Calculated properties

CaPuTi2O6 (space group Pc) by r2SCAN+U → energy above hull 0.0 meV/atom, density 6.75 g/cm³
Y2Zn (space group I4/mmm) by r²SCAN → permittivity at 633 nm (ε1) -1.4, permittivity at 633 nm (ε2) 14